* Li2HF (P3m1): r2SCAN (remark: without LO-TO splitting) top zone-centre optical mode 1105 cm⁻¹
* SnInP (P3m1): PBEsol, quasi-harmonic to first order average linear thermal expansion coefficient at 300 K (PBEsol) 5.1 ppm/°C, average linear thermal expansion coefficient from 300 to 1000 K calculated with PBEsol 5.7 ppm/°C, mode-averaged Grüneisen parameter at 300 K calculated with the PBEsol functional 0.60
* cubic BAs (F-43m): r2SCAN high-frequency dielectric constant ε_∞ (r2SCAN) 9.30
* CsLiCaS2 (I-4m2): r2SCAN low-frequency dielectric constant 11.8
* C15 Rh2Ca: anisotropic Eliashberg theory in PBEsol superconducting critical temperature T_c (anisotropic Migdal–Eliashberg) 16.0 K; vs experiment: superconducting temperature = 6.4 K (C15)
* BeKAs (C2/m): HSE06 computed bandgap energy 2.13 eV
* NiCuF6 (R-3): r2SCAN+U E_f -1.74 eV per atom
* Al2Ga2La (I4/mmm): r2SCAN phonon-limited resistivity along the most conductive direction at 300 K 15.91 uOhm cm, electrical resistivity anisotropy ratio (max/min) 1.55, phonon contribution to the resistivity at 77 K (Ziman formula, r2SCAN meta-GGA) 3.44 uOhm cm, temperature coefficient of the phonon-limited resistivity at 300 K in r2SCAN 0.36 % per K, Drude momentum relaxation time at T = 300 K calculated with r²SCAN 8.4 fs, r2SCAN plasma frequency 5.28 eV